We ran r2SCAN on Se<sub>4</sub>TeZn<sub>5</sub> in I-4m2 (shear strain of +3% between the [110] and [001] directions) and found that its m<sub>h</sub>* (harmonic average over directions) is 0.325 m₀, its strain energy per atom is 2.579 meV per atom and its shear stress τ is 1.180 GPa.